DFT results

low-density a-InGaZnO<sub>4</sub> model with ρ = 5.53 g·cm⁻³, O atom (neighbours Ga at 1.82 Å (which has 4 O), Zn at 1.94 Å (4 O), Zn at 1.96 Å (4 O); 2.59 Å from the defect) at interstitial H (charge 0; as H on metal; nearest metals Zn at 1.7 Å, Zn at 1.8 Å, Ga at 2.6 Å, Ga at 3.3 Å and Zn at 3.3 Å) | LAK on r2SCAN geometries (remark: a learned potential made the glass; this form is never the stable one in HSE06) | net s spin on the atom (in its PAW sphere): 0.003 electrons | net p spin on the atom (in its PAW sphere): 0.057 electrons
surface-hydroxylated m-HfO<sub>2</sub>(-111) (2.3 OH_t and 2.3 OH_br per nm²), C atom (in CH3; bonded to 3 H, and to O of the surface) of reacted CH2 (turned into CH3 (with H from the slab, on O)), areal coverage of 0.76 per square nanometer | HSE06 ΔSCF on r2SCAN+rVV10 geometries (remark: not checked against measurements; other products may be lower) | core-level C 1s binding-energy shift (relative to C bonded to 4 H in gaseous CH4): 0.15 eV
amorphous ternary oxide containing indium and gallium in a mole ratio of 1 to 1, In atom (bonded to 6 O; 2.84 Å from the defect) at an O vacancy holding two H (charge 0; as two H on metals; the missing O was bonded to 1 In and 2 Ga; nearest metals Ga at 1.8 Å, In at 2.1 Å, Ga at 2.9 Å, Ga at 3.0 Å and Ga at 3.3 Å) | LAK on r2SCAN geometries (remark: such values missed their lab check, which had only other elements; a learned potential made the glass; includes a lasting rearrangement of the glass) | quadrupole coupling C_Q of ¹¹⁵In: 308 MHz
(2×2) phase of fcc-site O on Ir(111) at 1/4 ML coverage, intact adsorbed SiF2, areal coverage of 0.98 per square nanometer | r2SCAN on r2SCAN+rVV10 geometries (remark: a bond of the surface opens) | work function with the adsorbate: 6.40 eV
CH<sub>3</sub>CCHCCH(ads) on CoSi(100) with Co/Si termination | rev-vdW-DF2 (remark: this method missed its lab check) | formation energy (against CH4(g) and H2(g)): 4.59 eV
amorphous In<sub>2</sub>O<sub>3</sub>, O atom (neighbours In at 2.08 Å (which has 5 O), In at 2.18 Å (6 O), In at 2.20 Å (5 O)), defect-free, melt-quenched sample 1, broadened by 1 eV, energy scale aligned to the experimental peak of ZnO | r2SCAN with half a core hole (remark: such values missed their lab check; a learned potential made the glass) | onset of the O K-edge absorption (where the cross-section reaches 0.25 Mb): 531.15 eV | centroid of the O K-edge absorption (over 528 to 548 eV): 538.18 eV | peak energy of the O K-edge absorption (1st of 3 peaks): 533.5 eV | peak energy of the O K-edge absorption (2nd of 3 peaks): 538.3 eV | peak energy of the O K-edge absorption (3rd of 3 peaks): 545.5 eV
amorphous Si3N4 with 4.3 NH2 and 4.3 NH per nm², reaction N-H* + Ru(C6H6)(chd) → N-Ru(C6H6)(chd·H)* (Ru(C6H6)(chd) = (benzene)(1,3-cyclohexadiene)ruthenium), 1.16 nm² cell, gas at 10 Pa | transition-state theory on rev-vdW-DF2//r2SCAN+rVV10 (remark: this method missed its lab check on sticking probabilities; a lower path may exist; its edge-sharing tetrahedra may be unusually reactive; one patch of a glass that a learned potential made; other bonds change too; the product can fall back, so it assumes a further step that takes 1 s; the slab has a lower form) | log10 of the net rate per site in s⁻¹, ignoring competing reactions (150 °C): -17.5 | log10 of the net rate per site in s⁻¹, ignoring competing reactions (250 °C): -17.1 | log10 of the net rate per site in s⁻¹, ignoring competing reactions (350 °C): -16.8 | log10 of the net rate per site in s⁻¹, ignoring competing reactions (450 °C): -16.6
nickel monoaluminide [No. 221], freestanding 3.04 nm (110) film, 15-atomic-layer slab, ordered N adsorption on the top side at a coverage of 8.6 × 10¹⁴ atoms/cm² | DFT (r2SCAN) (remark: the adsorbed layer is unstable against desorbing as molecules) | height of N above the film's highest atom: 0.62 Å | shortest distance from adsorbed N to Al: 1.78 Å | shortest distance from adsorbed N to Ni: 1.79 Å
(31-40)-plane 180° domain wall of wz-InN, IDB*, kink density 1 per 3.5 cells, wall displacement via kink migration | LDA on r2SCAN+rVV10 geometries (remark: not checked against measurements; one structure has almost no gap) | wall energy: 251.5 mJ/m² | barrier for the whole wall to move one step: 104.5 mJ/m²
the reaction Ti(NH3)F3* → Ti(NH2)F3* + H* on N/Ti-terminated TiN(100) | harmonic transition-state theory on r2SCAN+rVV10//rev-vdW-DF2 (remark: the same calculation in rev-vdW-DF2 missed its lab check on barriers) | log10 of the forward rate constant in s⁻¹ (200 °C): 7.7 | log10 of the forward rate constant in s⁻¹ (300 °C): 8.3 | log10 of the forward rate constant in s⁻¹ (400 °C): 8.8 | log10 of the backward rate constant in s⁻¹ (300 °C, per site at unit coverages): -0.2
the first transition state in the aqueous cleavage of the Ge-N bond of Ge(OH)3-NHGeH3 (a cluster model of germanium oxynitride) by HCl, 3 further explicit waters, etchant at 1 mol/L, its parts already together, associative path; at this point: Ge-Cl forms | B3LYP-D4/C-PCM | Ge-N distance (bond to the leaving group): 1.930 Å | magnitude of the imaginary frequency: 81 cm-1 | Ge-Cl distance (forming bond): 2.889 Å | angle between the forming bond and the bond to the leaving group: 173 degrees
carbon [No. 227], substitutional Hf dopant, M<sub>tot</sub> = 0 μ_B at q = 0, M<sub>tot</sub> = 1 μ_B at q = -1 | DFT (r2SCAN) (remark: one charge would lose its carrier to a band; this method missed its lab check) | transition level above valence band (0/-1): 4.38 eV | transition level below conduction band (0/-1): -0.02 eV
F-transfer step from adsorbed CH<sub>3</sub>F to the Ru(0001) surface, CH<sub>3</sub>F* → CH<sub>3</sub>* + F* | rev-vdW-DF2 (remark: not checked against measurements) | reaction energy (each species adsorbed separately): -1.24 eV
the second intermediate in the aqueous cleavage of the Ge-O bond of Ge(OH)3-OGeH3 (a cluster model of GeO2) by HF, 3 further explicit waters, etchant at 1 mol/L, associative path; at this point: adduct | ωB97M-V/SMD//B3LYP-D4 | Ge-O Wiberg bond order (bond to the leaving group): 0.46 | intrinsic atomic orbital charge on the central Ge: 1.78 e | intrinsic atomic orbital charge on the leaving O: -0.79 e | Ge-F Wiberg bond order (new bond): 0.50
zincblende boron phosphide [No. 216], Sb-on-B substitution, q = +1, 1 unpaired spin, defect density 1e20 cm⁻³, without phonon-carrier scattering | HSE06 (partly with r2SCAN force constants) + T-matrix and Boltzmann transport (remark: the same calculation in r2SCAN missed its lab check on dopants that give free carriers; leaves out scattering by the defect's spin or reorientation; from a small supercell, whose images affect the defect strongly) | mean phonon-defect scattering rate from the mass change alone (1.5 THz): 0.53 ns⁻¹ | mean phonon-defect scattering rate from the mass change alone (2 THz): 2.0 ns⁻¹ | mean phonon-defect scattering rate from the mass change alone (3 THz): 21 ns⁻¹ | mean phonon-defect scattering rate from the mass change alone (4 THz): 290 ns⁻¹ | mean phonon-defect scattering rate from the mass change alone (6 THz): 120 ns⁻¹ | mean phonon-defect scattering rate from the mass change alone (8 THz): 76 ns⁻¹
SiH<sub>4</sub> on Ge(100)(2×1) with a single OH and a single H on each dimer, the OH groups aligned on one side of the row, undissociated, 0.78 molecules/nm² | r2SCAN+rVV10 (remark: not checked against measurements) | adsorption energy (negative if bound): -0.31 eV
polar orthorhombic (Pca21) HfO2 with Mg on 6.25% of the cation sites and compensating vacancies on 3.12% of the O sites, (111) film at 0% biaxial strain, one quasi-random Hf30Mg2O62 cell | r2SCAN+rVV10 | volume per cation site: 33.08 Å³ | mean polar displacement of the anions from their fluorite sites: 0.250 Å | mean in-plane stress (positive if tensile): 0.1 GPa
solid Zn(hfac)2, ordered model of a disordered molecular solid, C2/c symmetry, primitive-cell Z = 4 | r2SCAN+rVV10//rev-vdW-DF2 (remark: the same calculation in rev-vdW-DF2 missed its lab check on differences between like compounds; melting and decomposition are ignored; a very soft mode may overstate the entropy and pressure) | log10 of the vapor pressure in Pa (25 °C): -4.8 | log10 of the vapor pressure in Pa (75 °C): -1.5 | log10 of the vapor pressure in Pa (125 °C): 1.0 | sublimation temperature at a vapor pressure of 1 Torr: 427 K
NH<sub>3</sub> on Rh(111) in the presence of preadsorbed EtCp (1.9 ligands/nm²), surface cell area 1.57 nm² | optB88-vdW//rev-vdW-DF2 (remark: the same calculation in rev-vdW-DF2 missed its lab check on clean surfaces; the clean surface's cell may differ in width) | change in adsorption energy from the clean surface (positive if weaker): 0.41 eV
a single W adatom on Si(100)-(2×1), with one OH and one H on each dimer, and every OH on the same side of the row, including any reaction with the surface | r2SCAN+rVV10 (remark: this method missed its lab check; an atom lies within the surface; it reacts with the surface, and a lower structure may well be missing) | binding energy against the free atom (positive if bound): 4.37 eV
α-cristobalite SiO2(101) with 4.9 single silanols per nm², O atom (in Cl2H2MoO2; bonded to H and Mo; one of 2 alike) of the adsorbed product of the step O-MoCl3(OH)* + H2O → O-MoCl2(OH)2* + HCl (earlier: MoCl5 binds at O-H and loses Cl as HCl, then H2O replaces the grafted group's Cl with OH, releasing HCl), coverage 0.61 per nm² | r2SCAN ΔSCF on r2SCAN+rVV10 geometries (remark: not checked against measurements; the product may have lower forms) | core-level O 1s binding-energy shift (relative to O bonded to 2 H in gaseous H2O): -2.18 eV | initial-state part of the O 1s shift (relative to O bonded to 2 H in gaseous H2O): 1.21 eV | final-state (screening) part of the O 1s shift (relative to O bonded to 2 H in gaseous H2O): -3.39 eV
vacancy-compensated La-doped Pca2₁ Hf<sub>0.5</sub>Zr<sub>0.5</sub>O<sub>2</sub>, La on 12.5% of cation sites and vacancies on 3.12% of O sites, (111) growth plane, 0% biaxial strain, disorder represented by a single quasi-random Hf<sub>14</sub>Zr<sub>14</sub>La<sub>4</sub>O<sub>62</sub> supercell | DFT (PBEsol) (remark: not checked against measurements) | computed band gap (counting any defect levels): 3.69 eV
1T-ZrS<sub>2</sub> monolayer, free-standing, with one top-side S point vacancy and one Li atom | HSE06+rVV10 on r2SCAN+rVV10 geometries (remark: not checked against measurements) | barrier to pass through the sheet from where it lands (from above): 2.04 eV | barrier to pass through the sheet from where it lands (from below): 1.95 eV
gaseous Cu(acac)2, name: bis(acetylacetonato)copper | ωB97M-V without VV10//ωB97X-D3(BJ) (remark: not checked against measurements) | mean static electronic polarizability: 25.3 Å³